According to GGA-PBEsol, AuSnAs (space group R3m) (remark: doubtful) has a static dielectric constant κ of 15.1.
According to SCAN, ZnPb3S2Se2 (space group Pmm2) (remark: doubtful: it includes the strain energy of another functional's geometry) has an E_form of -0.53 eV atom⁻¹.
At the MACE-MPA-0 (machine-learned potential) level, Co3Ga (space group Fm-3m) shows a cell volume per atom of 11.6 Å^3/atom.
At the r²SCAN level, La2Rh (space group R-3m) (remark: doubtful: it relaxed to a cell whose proportions differ from the given one's by over 8%) shows a density of states N(E) averaged over approximately E_F ± 0.2 eV of 1.044 states/eV per atom and an average band velocity magnitude at E_F of 3.500 10⁵ m/s.
At the r²SCAN+SOC level, TiRu2RhAl2 (space group Cmmm) shows a density of states N(E) averaged over approximately E_F ± 0.2 eV of 0.358 states/eV per atom.
At the PET-OMAD-S (machine-learned potential) level, SnGeSi2O8 (space group Cmm2) shows a cell volume per atom of 9.3 Å^3/atom.
At the GGA-PBEsol level, GaAlN2 (space group Pmc21) shows a cell volume per atom of 10.9 Å^3/atom.
According to r²SCAN, Ca2HgNBi (space group P4/mmm) has an E_form of -0.66 eV atom⁻¹.
At the SevenNet-l3i5+D3(BJ) (machine-learned potential) level, Mo2SSe2Te (space group Pm) (+1% isotropic strain within the (001) plane) shows a cell volume per atom of 20.5 Å^3/atom.
According to HISS, HgZn2SeTe2 (space group Imm2) (uniaxial [010] strain of -0.5%) has a calculated bandgap energy of 1.46 eV.
At the r²SCAN-L level, WZrTa2Ge2 (space group I4mm) (fixed HfZrTa2Ge2 cell) shows a density of states N(E) averaged over approximately E_F ± 0.2 eV of 0.598 states/eV per atom.
At the r²SCAN level, Hf3TiIn (space group Imm2) shows a density of states N(E) averaged over approximately E_F ± 0.4 eV of 0.990 states/eV per atom, a frequency of the highest optical mode at Γ in the computed cell of 217.5 cm^-1 and a mixing enthalpy with respect to Immm Ti4In and Immm Hf4In of 6.860 meV per atom.